{"compound": "NaTaO3 crystallized in a perovskite lattice", "system": "(001) film at -3% biaxial strain, space group Pna21, pseudocubic axes a ≤ b, single domain at 0 K and fixed strain", "method": "r²SCAN+rVV10 with PBEsol's Born charges and ε∞", "remark": "this method missed its lab check; seems to include a switch that may be irreversible; the cell is polar, so this may be a frozen ferroelectric's response; r2SCAN+rVV10 missed a lab check of how strain shifts anatase's soft mode; the soft mode is very sensitive to the pseudopotentials", "polarization induced by 1 MV/cm (normal to the film, in the softer sense) [μC/cm²]": 39.94, "energy density stored at 1 MV/cm (normal to the film, in the softer sense) [J/cm³]": 2.95}
{"compound": "gas-phase reaction Zr(NMe2)3(dmp) → Zr(NMe2)3 + dmp", "system": "dmp: 3-dimethylaminopropyl", "method": "PBE0-D3(BJ)", "Zr-C distance to the leaving ligand in the reactant [Å]": 2.285, "Zr-N distance to the leaving ligand in the reactant [Å]": 2.583, "total Wiberg-Mayer bond order to the leaving ligand": 0.99, "Bader charge on the leaving ligand in the reactant [e]": -0.55, "electronic dissociation energy to unrelaxed fragments [kJ/mol]": 423}
{"compound": "non-crystalline Ga-Zn oxide of metal composition Ga:Zn = 1:5", "system": "O atom (of a hydroxyl; neighbours Zn at 1.92 Å (which has 4 O), Zn at 2.03 Å (4 O), Zn at 2.14 Å (4 O); H at 0.993 Å; 0.99 Å from the defect) at interstitial H (charge -1; as a hydroxyl; nearest metals Zn at 2.4 Å, Zn at 2.4 Å, Zn at 2.6 Å, Zn at 2.6 Å and Zn at 2.7 Å)", "method": "r²SCAN ΔSCF", "remark": "a learned potential made the glass; metals trap two of the electrons, and in HSE06 such forms are almost never as stable as charge +1; includes a lasting rearrangement of the glass; without the cell's charged background, about 0.2 eV higher per unit of positive charge", "core-level O 1s binding-energy shift (relative to its element's mean in the defect-free film) [eV]": 1.31}
{"compound": "iron-doped HfO2 in the polar Pca2_1 phase, Fe on 6.25% of cation sites with compensating V_O on 1.56% of O sites", "system": "stress-free, one quasi-random Hf30Fe2O63 cell, uniform polarization reversal with the polar and spacer layers swapping roles", "method": "DFT (PBEsol)", "remark": "not checked against measurements; another path to the same state is lower", "switching barrier [meV per formula unit]": 81.7}
{"compound": "a-Si4O5N2", "system": "one Xe atom, at one cell's lowest site, centred 3.16 Å from the nearest atom of the undisturbed glass, closest contact Xe to O 3.22 Å", "method": "r²SCAN+rVV10", "remark": "not checked against measurements; a learned potential made the glass", "solution energy (from the free gas, negative if bound) [eV]": -0.20, "zero-point correction to the solution energy [eV]": 0.01}
{"compound": "polar orthorhombic (Pca21) Hf0.5Zr0.5O2 with La on 3.12% of the cation sites, Sc on 3.12% of the cation sites and compensating vacancies on 1.56% of the O sites", "system": "stress-free, one quasi-random Hf15Zr15LaScO63 cell", "method": "DFT (LDA)", "remark": "not checked against measurements", "mean optical permittivity": 5.31}
{"compound": "Cu(111) with a terrace Br coverage of 1.1 nm⁻²", "system": "etch step *CuBr + *Br → CuBr2(g) (the Cu is an adatom, and takes Br from the terrace), 0.88 nm² cell", "method": "r²SCAN+rVV10", "Cu-Br distance at the transition state (a bond that the reaction forms) [Å]": 3.09, "Cu-Br distance at the transition state (a bond that the reaction breaks, shortest of 3) [Å]": 2.52, "Cu-Br distance at the transition state (a bond that the reaction breaks, longest of 3) [Å]": 2.56, "lower bound on the transition state's imaginary frequency [cm-1]": 43}
{"compound": "surface reaction Ti(CH2)(CH3)(ad) → Ti(CH3)(ad) + CH2(ad) on Si-terminated TiSi2(021) (C49 phase, axis order a < c < b)", "method": "harmonic transition-state theory on r²SCAN+rVV10//rev-vdW-DF2", "remark": "the same calculation in rev-vdW-DF2 missed its lab check on barriers", "log10 of the forward rate constant in s⁻¹ (200 °C)": 2.8, "log10 of the forward rate constant in s⁻¹ (300 °C)": 4.5, "log10 of the forward rate constant in s⁻¹ (400 °C)": 5.8, "log10 of the backward rate constant in s⁻¹ (300 °C, per site at unit coverages)": 6.3}
{"compound": "L12 NbRh3", "system": "averaged over orientations, single crystal with fully diffuse surfaces", "method": "r²SCAN + SOC + a Boltzmann size-effect model", "remark": "not checked against measurements; its bulk resistivity comes from a calculation that missed its lab check", "thin-film resistivity at 295 K (5 nm thick) [μΩ cm]": 17.9, "thin-film resistivity at 295 K (10 nm thick) [μΩ cm]": 13.5, "thin-film resistivity at 295 K (20 nm thick) [μΩ cm]": 11.1, "thin-film resistivity at 295 K (50 nm thick) [μΩ cm]": 9.53}
{"compound": "gas-phase dissociative ionization e⁻ + MoCl5(SMe2) → MoCl4(SMe2) + Cl⁺ + 2 e⁻", "method": "PBE0-D3(BJ)//ωB97X-D3(BJ)", "remark": "not checked against measurements", "thermochemical threshold energy at 0 K [eV]": 14.72}
{"compound": "NH2/H-terminated AlN(10-10) (one NH2 on each surface Al, one H on each surface N)", "system": "band of the N-C stretch of CH2 bonded to C and N (mixed with the N-C stretch of CH3 bonded to N; skeletal bend at Hf bonded to five N; one mode per cell) at the reacting site after the step N-H* + Hf(NEtMe)4 → N-Hf(NEtMe)3* + HNEtMe, 0.9 nm² cell", "method": "rev-vdW-DF2", "remark": "the product may have lower forms", "harmonic wavenumber [cm-1]": 1142}
{"compound": "wurtzite GaN with Sb on 16.7% of the cation sites", "system": "stress-free, one quasi-random Ga40Sb8N48 cell", "method": "r²SCAN+rVV10", "density [g/cm³]": 6.354}
{"compound": "organosilicate glass (SiCOH) with one methyl group to three Si (modelled as Si30C10O55H30)", "system": "one CO2 molecule, at one cell's bottleneck, in a ring of 11 Si and 11 O atoms, centred 1.64 Å from the nearest atom of the undisturbed glass, closest contact O to H 2.38 Å", "method": "PBE0-D3(BJ) on r²SCAN+rVV10 geometries", "remark": "not checked against measurements; the glass is a bond-switching model", "barrier to permeation (highest point of the easiest path through the glass, relative to the free gas) [eV]": 0.34, "barrier to diffusion (highest point of the easiest path through the glass, relative to the lowest site) [eV]": 0.71}
{"compound": "gas-phase dissociative ionization e⁻ + MoPhCl5 → MoCl5⁺ + Ph + 2 e⁻", "method": "r²SCAN-D4//ωB97X-D3(BJ)", "remark": "not checked against measurements", "thermochemical threshold energy at 0 K [eV]": 9.70}
{"compound": "adsorbed Mo monomer at a type-B step (triangular microfacet) on Rh(111)", "method": "transition-state theory on PBEsol", "remark": "the same calculation in r2SCAN+rVV10 missed its lab check on barriers; the adatom is metastable, as it's lower once it enters or rearranges the surface", "rate per path of descending the step by a hop (25 °C) [s⁻¹]": 13, "rate per path of descending the step by a hop (100 °C) [s⁻¹]": 2700, "rate per path of descending the step by a hop (250 °C) [s⁻¹]": 1.2e+06, "rate per path of descending the step by a hop (400 °C) [s⁻¹]": 3.3e+07}
{"compound": "NiCl2(10-14) surface", "system": "ligand transfer Cl* + Si(CH3)3(NMe2) → NMe2* + SiCl(CH3)3, which hands NMe2 to a top Ni atom (originally bonded to 5 Cl), 1.44 nm² cell", "method": "HSE06-D3(BJ)//r²SCAN+rVV10", "remark": "r2SCAN+rVV10 missed its lab check on barriers; its electronic state is in doubt", "activation barrier (from the adsorbed state) [eV]": 2.02, "transition-state energy (relative to the separated reactants) [eV]": 0.90, "reverse barrier (from the adsorbed products) [eV]": 0.32}
{"compound": "bare Ru(0001)", "system": "MoO2Cl2 adsorbed on a full inhibitor layer of acetic acid (bound by AcOH → C2H3O2* + ½ H2; 7.6 per nm²), 1.57 nm² cell", "method": "transition-state theory on optB88-vdW//r²SCAN+rVV10", "remark": "not checked against measurements; the adsorbed precursor is ionized, so this holds only at about one per cell; with estimated vibrations", "Arrhenius activation energy of molecular desorption (400 °C) [eV]": 0.64, "log10 of the rate constant of molecular desorption in s⁻¹ (250 °C)": 10.2, "log10 of the rate constant of molecular desorption in s⁻¹ (400 °C)": 11.6, "log10 of the rate constant of molecular desorption in s⁻¹ (550 °C)": 12.5}
{"compound": "CoCp(CO) adsorbed on Si-terminated CoSi2(111)", "method": "rev-vdW-DF2", "C-O bond length within the adsorbate [Å]": 1.19}
{"compound": "N on O's site in amorphous Ga2O3", "system": "at an O site originally bonded to Ga at 1.81 Å, Ga at 1.87 Å, Ga at 1.92 Å", "method": "HSE06 (relaxed in HSE06)", "remark": "a learned potential made the glass; not checked against measurements, and a related check on crystals missed; one site in one model", "reaction energy of filling the O vacancy (negative if favourable) (from ½N2, charge 0 when empty and -1 when filled, Fermi level at the conduction band minimum) [eV]": -0.98, "reaction energy of filling the O vacancy (negative if favourable) (from ½N2, charge +2 when empty and -1 when filled, Fermi level at the conduction band minimum) [eV]": -2.17}
{"compound": "NH adsorbed on Ru/Si-terminated CsCl-type RuSi(110)", "method": "rev-vdW-DF2", "shortest bond from adsorbate N to surface Si [Å]": 1.74, "shortest bond from adsorbate N to surface Ru [Å]": 2.12, "N-H bond length within the adsorbate [Å]": 1.02}
{"compound": "wurtzite AlN with 33.3% La on the cation sublattice", "system": "(0001) film at +1% biaxial strain, one quasi-random Al32La16N48 cell", "method": "r²SCAN+rVV10", "remark": "not checked against measurements", "longitudinal sound speed along c at open circuit [km/s]": 7.10}
{"compound": "Al3Ir", "space_group": "P6_3/mmc, hexagonal", "system": "missing Ir atom", "method": "PBEsol + defect scattering theory", "remark": "not checked against measurements; the lattice has imaginary phonons in one or more functionals", "residual resistivity in the dilute limit (averaged over directions) [μΩ cm per at.%]": 31.9}
{"compound": "B3 AlAs", "system": "interstitial H diffusion, path: the lowest for long-range travel, charge +1", "method": "DFT (r2SCAN)", "remark": "not checked against measurements", "migration barrier [eV]": 0.50, "migration volume (positive if pressure raises the barrier) [Å³]": -6.8, "slope of the migration barrier with tensile biaxial strain in the (001) plane (minimum over orientations) [meV/%]": 19, "slope of the migration barrier with tensile biaxial strain in the (001) plane (maximum over orientations) [meV/%]": 64, "slope of the migration barrier with tensile strain under uniaxial stress along [110] (minimum over orientations) [meV/%]": 6, "slope of the migration barrier with tensile strain under uniaxial stress along [110] (maximum over orientations) [meV/%]": 57}
{"compound": "amorphous In-Ga-Zn oxide (In:Ga:Zn = 4:1:1)", "system": "O atom (bonded to 3 In and 1 Zn at 1.94 to 2.28 Å), defect-free, quenched sample 3", "method": "HSE06 on r²SCAN geometries", "remark": "such values missed their lab check; a learned potential made the glass", "quadrupole coupling C_Q of ¹⁷O [MHz]": 3.79}